Simulation summary

At the DFT (r2SCAN) level, an O atom (neighbours Zn at 2.13 Å (which has 4 O), In at 2.16 Å (5 O), In at 2.16 Å (4 O), In at 2.28 Å (5 O); 2.83 Å from the defect) at an O vacancy (charge +2; the missing O was bonded to 3 In; nearest metals In at 2.2 Å, In at 2.3 Å, In at 2.4 Å, Zn at 2.8 Å and Ga at 3.4 Å) in amorphous InGaZnO4 (cooled at 3 K/ps) (remark: such values missed their lab check; a learned potential made the glass; includes a lasting rearrangement of the glass) shows a ¹⁷O QCC (C_Q) of -3.30 MHz and an asymmetry η_Q of the quadrupole coupling tensor of 0.86.